Calculated properties

Compound, Symmetry, Method, Density of states N(E) averaged over approximately E_F ± 0.4 eV [states/eV per atom]
hexagonal Ti₂TaAlC₂, "P6₃/mmc, #194", DFT-LDA, 0.349